Calculated properties

tetragonal La$_{3}$Ti$_{2}$N$_{3}$O$_{4}$ (I$\bar{4}$m2); vdW-DF-cx; mean electron effective mass: 0.43 electron masses
Sn2ZrTiO6 (P4mm); DFT-PBE; mean electron effective mass: 0.35 electron masses
rhombohedral ordered Cd$_{0.5}$Mg$_{0.5}$SnO$_{3}$ (R3); DFT-PBE; mean electron effective mass: 0.22 electron masses
tetragonal ordered Hf$_{0.75}$Ti$_{0.25}$O$_{2}$ (P$\bar{4}$m2); DFT-r2SCAN; mean electron effective mass: 1.42 electron masses